compound & symmetry & system & method & result \\
\hline
Br3CeCs2I3 & P1 & - & HSE06 & calculated energy band gap 2.00 eV \\
AgZn$_{3}$GaS$_{5}$ & P1, no. 1 & B incorporated on the Zn sublattice (site 1 of 6), sublattice concentration 1/12 & revM11 & total magnetic moment per cell 0.999 μ_B; largest atomic spin magnetic moment 0.336 μ_B \\